Simulation summary

compound & symmetry & system & theory & remark & result \\
\hline
iridium (Ir) & Fm-3m, #225 & niobium on an iridium site at a coherent twin boundary (CTB) on (111) & PBEsol on r²SCAN geometries & not checked against measurements; the reference site may not be converged & segregation energy at the site closest to the fault plane (negative = bound) -0.118 eV; E$_{seg}$ at the most stable site near the fault, negative for binding -0.156 eV \\
P in place of one Ti atom 1.3 Å below the Si-terminated C49-TiSi2(021) surface & - & axes a < c < b, P relaxes off the site & rev-vdW-DF2 & this method missed its lab check on pure metals; the real surface would probably be partly covered by its own adatoms; metastable, as the impurity lies lower away from the site; reference state: metastable, as a structure with a displaced host atom lies over 1 eV lower & impurity segregation energy, E(this site) − E(same site type 4.5 Å deep) -2.01 eV \\
C in place of one Ti atom 0.2 Å below the TiN(100) surface & - & C moves off-site on relaxation & rev-vdW-DF2 & this method missed its lab check on pure metals; a host atom moved far off its site; reference state: run without spin, though it may be magnetic & impurity segregation energy, E(this site) − E(same site type 4.2 Å deep) -1.81 eV \\
gallium nitride (GaN) & P6$_{3}$mc, #186 & H_i at the (0001) ESF, charge state +1 & HSE06 on r²SCAN geometries & not checked against measurements & ΔE$_{seg}$ (most stable site in or adjacent to the polar fault vs. the side where the guest is lower in energy, < 0 if bound) -0.008 eV \\
copper (Cu) & Fm-3m, #225 & In substituting for Cu at the unstable stacking fault for 1/6[11-2] slip on (111) & PBEsol on r²SCAN geometries & not checked against measurements & segregation energy at the site closest to the fault plane (negative = bound) -0.125 eV \\
aluminum (Al) & Fm-3m, #225 & Zr_Al at the (111) intrinsic stacking fault & PBEsol on rescaled r²SCAN geometries (VASP) & not checked against measurements; the reference site may not be converged & segregation energy at the site closest to the fault plane (negative = bound) -0.169 eV \\
silicon carbide (SiC) & P6$_{3}$mc, #186 & substitutional As on the Si site at the (3,1) single Shockley stacking fault on the (0001) plane, 4H polytype, Zhdanov stacking sequence running towards the silicon face, in the +1 charge state & HSE06 on r²SCAN geometries (VASP) & not checked against measurements; uncertain by about 0.005 eV from the potential step across the fault & segregation energy (on the site nearest the fault plane, negative if bound, from the bulk's hexagonal site, from the side of the polar fault on which the guest's energy is lower) 0.025 eV; segregation energy (on the lowest site near the fault, negative if bound, from the bulk's hexagonal site, from the side of the polar fault on which the guest's energy is lower) -0.003 eV \\
Ge & Fd-3m & Si on Ge's site at the extrinsic stacking fault on (111), charge 0 & r²SCAN (VASP) & not checked against measurements & segregation energy at the site closest to the fault plane (negative = bound) -0.009 eV \\
gallium arsenide (GaAs) & F-43m, #216 & yttrium on a gallium site at an antiphase domain boundary lying on (110), laterally displaced from the ideal structure, net charge 0 e (e > 0) & r²SCAN (VASP) & not checked against measurements; the reference site may not be converged & segregation energy at the site closest to the fault plane (negative = bound) 0.680 eV; E$_{seg}$ at the most stable site near the fault, negative for binding -0.180 eV \\
nickel monoaluminide (NiAl) & Pm-3m, #221 & zirconium on a nickel site at an antiphase domain boundary lying on (110), 1/2[1-11] shift, after a sideways translation away from the ideal geometry & RPBE on r²SCAN geometries & not checked against measurements & segregation energy at the site closest to the fault plane (negative = bound) -0.703 eV \\
aluminum nitride (AlN) & P6$_{3}$mc, #186 & Si substituting for Al at the I2 intrinsic stacking fault on (0001), charge state +1 & PBEsol on r²SCAN geometries & not checked against measurements & dopant segregation energy at the site closest to the fault plane, taken from the side of the polar fault with the lower dopant energy, negative values meaning segregation is favored 0.285 eV; dopant segregation energy at the most favorable site near the fault, taken from the side of the polar fault with the lower dopant energy, negative values meaning segregation is favored 0.014 eV \\
tantalum (Ta) & Im-3m, #229 & Ti substituting for Ta at the unstable stacking fault for 1/2[1-11] slip on (110) & RPBE on r²SCAN geometries & not checked against measurements & segregation energy at the site closest to the fault plane (negative = bound) -0.120 eV \\
Au & Fm-3m & Ru on Au's site at the intrinsic stacking fault on (111) & PBEsol on r²SCAN geometries & not checked against measurements; this method finds another magnetic state & segregation energy at the site closest to the fault plane (negative = bound) 0.138 eV; E$_{seg}$ at the most stable site near the fault, negative for binding 0.014 eV \\
indium arsenide (InAs) & F-43m, #216 & silicon on an indium site at an antiphase domain boundary lying on (110), laterally displaced from the ideal structure, net charge +1 e (e > 0) & DFT (r2SCAN) & not checked against measurements; the reference site may not be converged & segregation energy at the site closest to the fault plane (negative = bound) -0.201 eV \\
zinc oxide (ZnO) & P6$_{3}$mc, #186 & gallium on a zinc site at an I1-type (0001) stacking fault, charge state +1 & DFT (r2SCAN) & not checked against measurements & dopant segregation energy at the site closest to the fault plane, taken from the side of the polar fault with the lower dopant energy, negative values meaning segregation is favored 0.027 eV; dopant segregation energy at the most favorable site near the fault, taken from the side of the polar fault with the lower dopant energy, negative values meaning segregation is favored 0.000 eV \\
osmium (Os) & P6$_{3}$/mmc, #194 & Si substituting for Os at the I2 intrinsic stacking fault on (0001) & PBEsol on r²SCAN geometries & not checked against measurements; the reference site may not be converged & segregation energy at the site closest to the fault plane (negative = bound) -0.427 eV \\